SrGaP(010) surface (space group Pnma), 9.1 Å thick
functional: HISS+SOC
remark: doubtful: so small a gap may close between the k-points
computed energy band gap: 0.08 eV

MgIn₂Se₂Te₂ (space group C2)
functional: HSE06
computed energy band gap: 1.91 eV

Hf₂MnRh(110) surface (space group P4/mmm), 11.2 Å thick
functional: optB88-vdW
computed energy band gap: 0.00 eV

TiVO₄(010) surface (space group P2₁/m), 9.2 Å thick
functional: PBEsol
remark: doubtful: the gap is so narrow that the bands may be crossed or inverted
computed energy band gap: 0.07 eV

ZrSeHI (space group R3m), sheet, 2 layers
functional: HSE06+D3(BJ)
computed energy band gap: 0.98 eV

Pd₅Ag₂(001) surface (space group C2/c), 3.6 Å thick
functional: HSE06
computed energy band gap: 0.00 eV

ordered Ta₀.₂₅Nb₀.₇₅Fe₃ (space group Im3̄m)
functional: OFR2
computed energy band gap: 0.00 eV

Au₃In₂Sn, (010) film, around 8 Å in thickness, indices relative to the ordered structure's axes
functional: HSE06
computed energy band gap: 0.00 eV

Mg2AgAlSe4 (space group I-42m)
functional: HSEsol
computed energy band gap: 2.74 eV

CsAuSe₃(001) surface (space group C2/c), 10.6 Å thick
functional: r2SCAN+rVV10
computed energy band gap: 1.80 eV

SiSSe (space group P2₁/c)
functional: HISS
computed energy band gap: 4.29 eV

Y₂PtTe(112̄0) surface (space group R3m), 12.4 Å thick
functional: HSEsol
computed energy band gap: 0.00 eV

TaSiP, (100) film, ~8 Å thick, indexed on the ordered crystal's axes, outermost Ta replaced by Nb
functional: HSE06
computed energy band gap: 0.00 eV

BaAl2S4 (space group I422), (100) surface, 15.3 Å film
functional: HSEsol+SOC
computed energy band gap: 4.45 eV
experiment: bulk BaAl2S4 (cubic, Pa-3): band gap 4.1 eV

Br₂ICl (space group C2/m)
functional: HSE06+D3(BJ)
computed energy band gap: 2.02 eV

NaAlSe₂(100) surface (space group I4/mcm), 11.3 Å thick
functional: HISS
computed energy band gap: 3.76 eV